DFT results

PBEsol predicts that YScAu2Ge2 [P3m1, #156] has a theoretical band gap of 0.00 eV.

LDA predicts that LaAuO2 [R-3m, #166] has a theoretical band gap of 2.40 eV.

r2SCAN predicts that Zn4InGaO7 [P6_3/mmc, #194] (ε_[1-100] = +2%, uniaxial) has a theoretical band gap of 1.50 eV. Experiment gives Zn4InGaO7 (amorphous) an optical gap of 2.85 eV (298 K, nominal target composition, film Zn content differs, Tauc plot).

HISS gives Ba2IrNiO6 [Fm-3m, #225] a theoretical band gap of 2.34 eV.